First-principles data

Task: estimate the PBEsol result for orthorhombic Mo₂RhPt [Pmm2, no. 25] (+1.6% (100) biaxial strain).
Answer: longest Mo–neighbour distance in the first coordination sphere 2.807 Å and (100) out-of-plane strain -1.714 %

Task: estimate the PBE result for antifluorite diiridium phosphide.
Answer: minimum optical phonon frequency ω_min at the Γ point (imaginary modes negative) 177.3 cm⁻¹

Task: estimate the PET-OMAD-S (machine-learned potential) result for orthorhombic ordered AlP₀.₅As₀.₂₅Sb₀.₂₅ [Pmm2, no. 25].
Answer: minimum optical phonon frequency ω_min at the Γ point (imaginary modes negative) 69.91 cm⁻¹

Task: estimate the AM05 result for Ga2AlAs3 [Cm].
Answer: calculated band-gap energy 0.68 eV

Task: estimate the PBE result for CsAuCuBr3 [Ama2] (on the lattice of CsAuCuI3).
Answer: calculated minimum direct band gap 0.756 eV

Task: estimate the HSE06 result for an atomically thin sheet of SnHfS₂Se₂ (remark: doubtful: the step to a band edge, which was taken from another method's bands, may not hold here).
Answer: IP 6.48 eV

Task: estimate the HSEsol result for monoclinic chromium(II) fluoride [P2₁/c, no. 14] (+2.25% uniaxial deformation along [100]).
Answer: calculated band-gap energy 3.65 eV

Task: estimate the PBEsol result for hexagonal ordered BiIn₀.₅Ga₀.₅O₃ [P6̄m2, no. 187].
Answer: effective mass of electrons 0.38 m₀

Q: What does PET-MAD-S 1.6 (machine-learned potential) give for orthorhombic CuAlSSe [Pmm2, no. 25]?
A: The bulk modulus K is 76 GPa.

Q: What does MACE-MPA-0 (machine-learned potential) give for tetragonal MnFe₆Pt [P4/mmm, no. 123]?
A: The stiffness matrix element C44 is 105.8 GPa.

Task: estimate the LDA result for orthorhombic ordered W₀.₂₅Mo₀.₇₅S₂ [Pmm2, no. 25] (remark: doubtful: it includes the strain energy of another functional's geometry).
Answer: E_f -1.08 eV atom⁻¹

Task: estimate the HSE06@PBE result for trigonal cadmium sulfide [P3₂21, no. 154].
Answer: calculated band-gap energy 1.82 eV
As measured, CdS (phase not stated) has a band gap of 2.42 eV (direct, bulk).

Task: estimate the PBE0@PBE result for SnGeS4 [I-4] (+2.4% uniaxial strain along [100], other dimensions held).
Answer: calculated minimum direct band gap 3.807 eV

Task: estimate the SevenNet-l3i5 (machine-learned potential) result for rhombohedral InScO₃ [R32, no. 155].
Answer: minimum optical phonon frequency ω_min at the Γ point (imaginary modes negative) 148.5 cm⁻¹

Q: What does LDA give for cubic Ag₃Bi [Pm3̄m, no. 221]?
A: The cell volume per atom is 19.0 A^3/atom.

Q: What does LDA give for rhombohedral AgVTe₂ [R3̄m, no. 166] (remark: not the ground state)?
A: The total magnetic moment per atom is 0.52 Bohr magnetons per atom.